First-principles data

Q: What does r2SCAN with a full core hole give for an O atom (neighbours Ga at 1.86 Å (which has 4 O), Ga at 1.89 Å (4 O), Ga at 1.98 Å (4 O); 1.81 Å from the defect) at an O vacancy (charge +2; the missing O was bonded to 3 Ga; nearest metals Ga at 1.8 Å, Ga at 2.4 Å, Ga at 2.6 Å, Ga at 2.9 Å and Ga at 3.3 Å) in amorphous oxide of Ga and Zn in the atomic ratio 5:1 (broadened by 1 eV, energy scale aligned to the experimental peak of ZnO) (remark: such values missed their lab check; a learned potential made the glass; includes a lasting rearrangement of the glass)?
A: The onset of the O K-edge absorption (where the cross-section reaches 0.25 Mb) is 532.84 eV, the centroid of the O K-edge absorption (over 528 to 548 eV) is 538.68 eV, the peak energy of the O K-edge absorption (1st of 2 peaks) is 534.1 eV and the peak energy of the O K-edge absorption (2nd of 2 peaks) is 544.6 eV.

Q: What does r2SCAN with half a core hole give for an O atom (of a hydroxyl; neighbours In at 2.18 Å (which has 5 O), In at 2.30 Å (5 O), In at 2.35 Å (6 O); H at 0.977 Å; 0.98 Å from the defect) at interstitial H (charge +1; as a hydroxyl; nearest metals In at 2.6 Å, In at 2.6 Å, In at 2.7 Å, Ga at 2.8 Å and Ga at 2.8 Å) in low-density a-InGaZnO4 (ρ = 5.53 g/cm³) (broadened by 1 eV, energy scale aligned to the experimental peak of ZnO) (remark: such values missed their lab check; a learned potential made the glass; includes a lasting rearrangement of the glass)?
A: The onset of the O K-edge absorption (where the cross-section reaches 0.25 Mb) is 533.10 eV, the centroid of the O K-edge absorption (over 528 to 548 eV) is 539.81 eV, the peak energy of the O K-edge absorption (1st of 3 peaks) is 536.3 eV, the peak energy of the O K-edge absorption (2nd of 3 peaks) is 539.2 eV and the peak energy of the O K-edge absorption (3rd of 3 peaks) is 546.3 eV.

Q: What does r2SCAN with half a core hole give for an O atom (neighbours Zn at 1.94 Å (which has 4 O), Zn at 1.95 Å (4 O), In at 2.08 Å (5 O)) in amorphous oxide of In and Zn in the atomic ratio 2:1 (undefected host, quenched structure no. 7, broadening width 1 eV, energies corrected to reproduce the experimental peak in ZnO) (remark: such values missed their lab check; a learned potential made the glass)?
A: The onset of the O K-edge absorption (where the cross-section reaches 0.25 Mb) is 531.15 eV, the centroid of the O K-edge absorption (over 528 to 548 eV) is 538.56 eV, the peak energy of the O K-edge absorption (1st of 3 peaks) is 533.9 eV, the peak energy of the O K-edge absorption (2nd of 3 peaks) is 538.2 eV and the peak energy of the O K-edge absorption (3rd of 3 peaks) is 547.0 eV.

Q: What does LAK with a full core hole on r2SCAN geometries give for an O atom (neighbours Ga at 1.84 Å (which has 4 O), Zn at 1.84 Å (3 O), Ga at 1.87 Å (4 O); 3.2 Å from the defect) at an O vacancy (charge +2; the missing O was bonded to 2 Ga and 1 Zn; nearest metals Ga at 1.8 Å, Zn at 1.9 Å, Ga at 2.7 Å, In at 3.1 Å and Zn at 3.1 Å) in amorphous In-Ga-Zn-O (In:Ga:Zn = 1:3:6) (broadened by 1 eV, energy scale aligned to the experimental peak of ZnO) (remark: such values missed their lab check; a learned potential made the glass)?
A: The onset of the O K-edge absorption (where the cross-section reaches 0.25 Mb) is 532.51 eV, the centroid of the O K-edge absorption (over 528 to 548 eV) is 539.01 eV, the peak energy of the O K-edge absorption (1st of 3 peaks) is 534.9 eV, the peak energy of the O K-edge absorption (2nd of 3 peaks) is 537.5 eV and the peak energy of the O K-edge absorption (3rd of 3 peaks) is 545.3 eV.

Q: What does r2SCAN with half a core hole give for an O atom (neighbours Zn at 1.92 Å (which has 4 O), Ga at 1.92 Å (5 O), In at 2.05 Å (6 O)) in amorphous In-Ga-Zn-O (In:Ga:Zn = 3:1:2) (undefected host, quenched structure no. 5, broadening width 1 eV, energies corrected to reproduce the experimental peak in ZnO) (remark: such values missed their lab check; a learned potential made the glass)?
A: The onset of the O K-edge absorption (where the cross-section reaches 0.25 Mb) is 531.54 eV, the centroid of the O K-edge absorption (over 528 to 548 eV) is 538.81 eV, the peak energy of the O K-edge absorption (1st of 4 peaks) is 534.3 eV, the peak energy of the O K-edge absorption (2nd of 4 peaks) is 538.5 eV, the peak energy of the O K-edge absorption (3rd of 4 peaks) is 540.7 eV and the peak energy of the O K-edge absorption (4th of 4 peaks) is 545.1 eV.

Q: What does r2SCAN with a full core hole give for an O atom (neighbours In at 2.08 Å (which has 5 O), In at 2.16 Å (5 O), In at 2.23 Å (5 O), In at 2.24 Å (4 O); 2.61 Å from the defect) at an O vacancy (charge 0; the missing O was bonded to 4 In; nearest metals In at 1.7 Å, In at 2.0 Å, In at 2.3 Å, In at 2.7 Å and In at 3.4 Å) in glassy In2O3 (broadened by 1 eV, energy scale aligned to the experimental peak of ZnO) (remark: such values missed their lab check; a learned potential made the glass)?
A: The onset of the O K-edge absorption (where the cross-section reaches 0.25 Mb) is 531.47 eV, the centroid of the O K-edge absorption (over 528 to 548 eV) is 538.51 eV, the peak energy of the O K-edge absorption (1st of 4 peaks) is 532.9 eV, the peak energy of the O K-edge absorption (2nd of 4 peaks) is 535.9 eV, the peak energy of the O K-edge absorption (3rd of 4 peaks) is 539.8 eV and the peak energy of the O K-edge absorption (4th of 4 peaks) is 545.7 eV.

Task: estimate the r2SCAN with half a core hole result for an O atom (neighbours Ga at 1.80 Å (which has 4 O), Ga at 1.88 Å (5 O), Ga at 1.96 Å (6 O)) in amorphous In-Ga-Zn-O (In:Ga:Zn = 3:2:1) (undefected host, quenched structure no. 2, broadening width 1 eV, energies corrected to reproduce the experimental peak in ZnO) (remark: such values missed their lab check; a learned potential made the glass).
Answer: onset of the O K-edge absorption (where the cross-section reaches 0.25 Mb) 533.06 eV, centroid of the O K-edge absorption (over 528 to 548 eV) 539.44 eV, peak energy of the O K-edge absorption (1st of 4 peaks) 536.0 eV, peak energy of the O K-edge absorption (2nd of 4 peaks) 537.9 eV, peak energy of the O K-edge absorption (3rd of 4 peaks) 541.2 eV and peak energy of the O K-edge absorption (4th of 4 peaks) 544.7 eV

Q: What does r2SCAN with half a core hole give for an O atom (neighbours Ga at 1.82 Å (which has 4 O), Ga at 1.92 Å (5 O), Ga at 2.02 Å (5 O)) in amorphous oxide of In and Ga in the atomic ratio 1:5 (undefected host, quenched structure no. 8, broadening width 1 eV, energies corrected to reproduce the experimental peak in ZnO) (remark: such values missed their lab check; a learned potential made the glass)?
A: The onset of the O K-edge absorption (where the cross-section reaches 0.25 Mb) is 532.67 eV, the centroid of the O K-edge absorption (over 528 to 548 eV) is 539.42 eV, the peak energy of the O K-edge absorption (1st of 3 peaks) is 534.3 eV, the peak energy of the O K-edge absorption (2nd of 3 peaks) is 539.7 eV and the peak energy of the O K-edge absorption (3rd of 3 peaks) is 546.0 eV.

Task: estimate the r2SCAN with a full core hole result for an O atom (of a hydroxyl; neighbours Ga at 1.84 Å (which has 4 O), Ga at 1.93 Å (5 O); H at 1.008 Å; 1.01 Å from the defect) at interstitial H (charge +1; as a hydroxyl; nearest metals Ga at 2.3 Å, Ga at 2.5 Å, Ga at 2.5 Å, Ga at 2.7 Å and Zn at 2.8 Å) in amorphous oxide of Ga and Zn in the atomic ratio 2:1 (broadened by 1 eV, energy scale aligned to the experimental peak of ZnO) (remark: such values missed their lab check; a learned potential made the glass; includes a lasting rearrangement of the glass).
Answer: onset of the O K-edge absorption (where the cross-section reaches 0.25 Mb) 534.12 eV, centroid of the O K-edge absorption (over 528 to 548 eV) 540.18 eV, peak energy of the O K-edge absorption (1st of 2 peaks) 536.2 eV and peak energy of the O K-edge absorption (2nd of 2 peaks) 538.6 eV

Task: estimate the r2SCAN with a full core hole result for an O atom (neighbours In at 2.12 Å (which has 5 O), In at 2.20 Å (6 O), In at 2.31 Å (6 O), In at 2.33 Å (5 O)) in amorphous oxide of In and Ga in the atomic ratio 2:1 (undefected host, quenched structure no. 1, broadening width 1 eV, energies corrected to reproduce the experimental peak in ZnO) (remark: such values missed their lab check; a learned potential made the glass).
Answer: onset of the O K-edge absorption (where the cross-section reaches 0.25 Mb) 531.53 eV, centroid of the O K-edge absorption (over 528 to 548 eV) 538.20 eV, peak energy of the O K-edge absorption (1st of 3 peaks) 533.1 eV, peak energy of the O K-edge absorption (2nd of 3 peaks) 536.9 eV and peak energy of the O K-edge absorption (3rd of 3 peaks) 545.6 eV

Task: estimate the r2SCAN with a full core hole result for the mean spectrum of 8 random O atoms in amorphous In-Zn oxide (In:Zn = 5:1) (defect-free, quenched sample 5, 1 eV broadening, energy scale calibrated to ZnO's measured peak) (remark: such values missed their lab check; a learned potential made the glass).
Answer: onset of the O K-edge absorption (where the cross-section reaches 0.25 Mb) 531.40 eV, centroid of the O K-edge absorption (over 528 to 548 eV) 538.34 eV, peak energy of the O K-edge absorption (1st of 2 peaks) 533.5 eV and peak energy of the O K-edge absorption (2nd of 2 peaks) 538.2 eV

Q: What does r2SCAN with a full core hole give for an O atom (neighbours In at 2.07 Å (which has 5 O), In at 2.13 Å (6 O), In at 2.24 Å (6 O), In at 2.29 Å (5 O)) in amorphous In-Ga-Zn-O (In:Ga:Zn = 2:1:1) (undefected host, quenched structure no. 5, broadening width 1 eV, energies corrected to reproduce the experimental peak in ZnO) (remark: such values missed their lab check; a learned potential made the glass)?
A: The onset of the O K-edge absorption (where the cross-section reaches 0.25 Mb) is 531.62 eV, the centroid of the O K-edge absorption (over 528 to 548 eV) is 538.40 eV, the peak energy of the O K-edge absorption (1st of 2 peaks) is 533.1 eV and the peak energy of the O K-edge absorption (2nd of 2 peaks) is 538.7 eV.

Q: What does r2SCAN with half a core hole give for an O atom (neighbours Ga at 1.83 Å (which has 4 O), Zn at 1.95 Å (4 O), Zn at 2.04 Å (4 O), Zn at 2.10 Å (5 O)) in amorphous oxide of Ga and Zn in the atomic ratio 1:5 (undefected host, quenched structure no. 2, broadening width 1 eV, energies corrected to reproduce the experimental peak in ZnO) (remark: such values missed their lab check; a learned potential made the glass)?
A: The onset of the O K-edge absorption (where the cross-section reaches 0.25 Mb) is 532.23 eV, the centroid of the O K-edge absorption (over 528 to 548 eV) is 539.40 eV, the peak energy of the O K-edge absorption (1st of 5 peaks) is 535.4 eV, the peak energy of the O K-edge absorption (2nd of 5 peaks) is 537.0 eV, the peak energy of the O K-edge absorption (3rd of 5 peaks) is 538.3 eV and the peak energy of the O K-edge absorption (4th of 5 peaks) is 542.5 eV.

Task: estimate the r2SCAN with half a core hole result for an O atom (neighbours Ga at 1.85 Å (which has 4 O), Zn at 1.99 Å (4 O), Zn at 2.05 Å (4 O), Zn at 2.06 Å (4 O)) in amorphous In-Ga-Zn-O (In:Ga:Zn = 2:1:3) (undefected host, quenched structure no. 3, broadening width 1 eV, energies corrected to reproduce the experimental peak in ZnO) (remark: such values missed their lab check; a learned potential made the glass).
Answer: onset of the O K-edge absorption (where the cross-section reaches 0.25 Mb) 532.74 eV, centroid of the O K-edge absorption (over 528 to 548 eV) 538.73 eV, peak energy of the O K-edge absorption (1st of 3 peaks) 535.6 eV, peak energy of the O K-edge absorption (2nd of 3 peaks) 537.4 eV and peak energy of the O K-edge absorption (3rd of 3 peaks) 544.1 eV

Q: What does r2SCAN with half a core hole give for an O atom (neighbours Ga at 1.83 Å (which has 4 O), Ga at 1.83 Å (4 O), Zn at 1.99 Å (4 O)) in amorphous oxide of Ga and Zn in the atomic ratio 1:1 (undefected host, quenched structure no. 4, broadening width 1 eV, energies corrected to reproduce the experimental peak in ZnO) (remark: such values missed their lab check; a learned potential made the glass)?
A: The onset of the O K-edge absorption (where the cross-section reaches 0.25 Mb) is 532.69 eV, the centroid of the O K-edge absorption (over 528 to 548 eV) is 539.40 eV, the peak energy of the O K-edge absorption (1st of 2 peaks) is 537.3 eV and the peak energy of the O K-edge absorption (2nd of 2 peaks) is 539.1 eV.

Q: What does r2SCAN with half a core hole give for an O atom (neighbours Ga at 1.86 Å (which has 4 O), Zn at 2.02 Å (4 O), In at 2.24 Å (5 O), In at 2.43 Å (6 O); 2.14 Å from the defect) at an O vacancy (charge +2; the missing O was bonded to 2 In and 1 Ga; nearest metals In at 2.0 Å, Ga at 2.1 Å, In at 2.7 Å, Zn at 3.1 Å and Ga at 3.1 Å) in amorphous In-Ga-Zn oxide (In:Ga:Zn = 4:1:1) (1 eV broadening, energy scale calibrated to ZnO's measured peak) (remark: such values missed their lab check; a learned potential made the glass)?
A: The onset of the O K-edge absorption (where the cross-section reaches 0.25 Mb) is 531.62 eV, the centroid of the O K-edge absorption (over 528 to 548 eV) is 538.62 eV, the peak energy of the O K-edge absorption (1st of 4 peaks) is 534.0 eV, the peak energy of the O K-edge absorption (2nd of 4 peaks) is 535.6 eV, the peak energy of the O K-edge absorption (3rd of 4 peaks) is 538.0 eV and the peak energy of the O K-edge absorption (4th of 4 peaks) is 546.4 eV.